Q: What does r2SCAN+SOC give for V_Mg^{×} (next to 3 Ag, 1 Ga and 10 Mg) in GaAg2Mg6 (#164) (36-atom simulation cell)?
A: The density of states within about 0.4 eV of the Fermi level is 0.289 states/eV per atom.